DFT results

Task: estimate the r2SCAN meta-GGA result for Si: silicon with 1 As and 1 Sb added, and 3 Si removed, in charge state −1, structure 8d05f1.
Answer: E − E$_{start}$ -1.06 eV